Computed values

Within HSE06 on r²SCAN+rVV10 geometries, an unsupported 4-cation-layer HfO2 (001) slab cleaved from the monoclinic P21/c phase (with 2 × (O replaced by 2 F) on each face per 26 Å² cell) (remark: not checked against measurements; the k-mesh can miss a band edge) is found to have an E_vac − E_VBM averaged over both surfaces of 10.56 eV, an electron affinity averaged over both surfaces of 4.58 eV and a theoretical bandgap energy (counting any surface states) of 5.98 eV.
a free-standing (001) film of 6 cation layers cut from polar orthorhombic (Pca21) ZrO2 (polar axis c, at +3% biaxial strain, bare, faces named by its polarization as cut) was studied in one-shot HSE06 on r²SCAN+rVV10 orbitals and geometries (remark: not checked against measurements; the film left that phase as it relaxed, and what it became depends on the search; the k-mesh can miss a band edge), where its IE (positive polar face) equals 8.33 eV, its VBM depth below the vacuum level of the negative polar face equals 8.34 eV, its electron affinity of the positive polar surface equals 3.21 eV, its E_ea (negatively polarised face) equals 3.23 eV and its theoretical bandgap energy (counting any surface states) equals 5.11 eV.
a free-standing (101) film of 8 cation layers cut from polar orthorhombic (Pca21) Hf0.5Zr0.5O2 (polar axis c, Hf and Zr in alternate planes, at -1.5% biaxial strain, bare, faces named by its polarization as cut) was studied in r²SCAN+rVV10 (remark: not checked against measurements; the film left that phase as it relaxed, and what it became depends on the search; the k-mesh can miss a band edge), where its IE (positive polar face) equals 6.63 eV, its VBM depth below the vacuum level of the negative polar face equals 6.43 eV, its electron affinity of the positive polar surface equals 2.73 eV, its E_ea (negatively polarised face) equals 2.53 eV and its theoretical bandgap energy (counting any surface states) equals 3.90 eV.